Computed values

With r²SCAN+rVV10, we obtain for antipolar orthorhombic (Pbca) Hf0.5Zr0.5O2 with Mg on 3.12% of the cation sites and compensating vacancies on 1.56% of the O sites (clamped to the polar phase's (111) plane at -3% biaxial strain, in its own lowest orientation, one quasi-random Zr16Hf15MgO63 cell) (remark: not checked against measurements) a shortest axis of the pseudocubic unit cell of 4.968 Å, a second-longest pseudocubic lattice parameter of 5.029 Å and a largest of the three pseudocubic cell lengths of 5.177 Å.
With transition-state theory on ωB97M-V//r²SCAN+rVV10, we obtain for the reaction O-H* + Hf(MeCp)2Me(OMe) → O-Hf(MeCp)2Me* + MeOH (Hf(MeCp)2Me(OMe) = methoxo(methyl)bis(methylcyclopentadienyl)hafnium) at a full inhibitor layer of bis(dimethylamino)dimethylsilane (bound by SiMe2(NMe2)2 + H* → SiC4H12N* + C2H7N; 1.7 per nm²) on amorphous HfO2 with 6.7 OH per nm² (1.19 nm² cell, gas at 10 Pa) (remark: not checked against measurements; a product has no bond to the surface, and might desorb; a surface atom is drawn up, over an unknown barrier; one patch of a glass that a learned potential made; with estimated vibrations) an Arrhenius activation energy of the gaseous product's desorption step, 250 °C of 0.98 eV and a log10 of the rate coefficient for desorption of the gaseous product in s⁻¹ at 250 °C of 6.3.
With LC-ωPBE-D3(BJ)/SMD//B3LYP-D4 with no outer waters, we obtain for the aqueous conversion of [Zn(C6H5O3)(H2O)4]⁺ (octahedral, singlet, ligand bound by 1 carbonyl O and 1 phenolic O) to [Zn(C6H5O3)(H2O)2]⁺ (tetrahedral, singlet, ligand bound by 1 carbonyl O and 1 phenolic O) (balanced by liquid water; ligand, in any protonation state: maltolate) (remark: not checked against measurements) a standard Gibbs free energy change at 25 °C of 8.3 kJ/mol.
With PBEsol + non-self-consistent spin-orbit coupling on rescaled r²SCAN geometries, we obtain for a freestanding 0.81-nm-diameter nanowire oriented along the [100] direction of niobium monoarsenide (I41md, tetragonal) (wire stoichiometry Nb5As5, 10 atoms in the 1D unit cell, temperature 300 K, axial current flow) (remark: not checked against measurements; very sensitive to the Fermi level) a ballistic conductance of 2.22 G₀, a ballistic conductance per unit cross-sectional area of 0.343 ×10¹⁵ S/m², a bulk-normalized ballistic conductance per area of 7.38 and a fraction of bulk conductivity at the same constant scattering time of 8.60.